DFT results

- Ni<sub>2</sub>Np (space group Fd-3m), Fe on the Ni site (Fe<sub>Ni</sub>), 25% Fe: LDA+SOC (remark: doubtful: the run may have ended in a false, metastable or unconverged electronic or spin state) DOS near E<sub>F</sub> (about ±0.4 eV) 2.400 states/eV per atom, total spin moment per cell 0.001 μB, largest atomic spin magnetic moment 0.012 μB
- Lu6AsS4 (space group Cmcm): DFT-HSE06 DOS near E<sub>F</sub> (about ±0.4 eV) 0.406 states/eV per atom
- Ru<sub>2</sub>Zr<sub>3</sub>Mg (space group P4/mmm): DFT-r2SCAN DOS near E<sub>F</sub> (about ±0.4 eV) 0.488 states/eV per atom
- WNb<sub>3</sub>HfC<sub>5</sub> (space group R3m), neutral Hf on the Nb site (Hf<sub>Nb</sub>) (site 1 of 3), 40-atom cell: OFR2 DOS near E<sub>F</sub> (about ±0.4 eV) 0.322 states/eV per atom
- Zr<sub>2</sub>S<sub>3</sub> (space group P-31c): DFT-HSE06 DOS near E<sub>F</sub> (about ±0.4 eV) 0.327 states/eV per atom
- InGa4AsSb4 (space group R3m): DFT-PBEsol DOS near E<sub>F</sub> (about ±0.4 eV) 0.062 states/eV per atom
- V<sub>3</sub>Mn<sub>2</sub>O<sub>8</sub> (space group C2/m), Fe on the Mn site (Fe<sub>Mn</sub>), 1 in 4: DFT-HSE06 DOS near E<sub>F</sub> (about ±0.4 eV) 0.018 states/eV per atom, total spin moment per cell 25 μB, largest atomic spin magnetic moment 4.327 μB
- CaMg4Rh (space group Pmma): rVV10 DOS near E<sub>F</sub> (about ±0.4 eV) 0.544 states/eV per atom